According to GGA-PBEsol, Cu5In (P-6m2) has a V/N of 13 Å³ per atom.